Computed values

Within HSE06, the H-Cl pair (H_i–Cl_S) in 2H-molybdenum disulfide is found to have a μ_spin(q = +2) of 0 Bohr magnetons, a μ_spin(q = 0) of 0 Bohr magnetons and a μ_spin(q = -1) of 1 Bohr magnetons.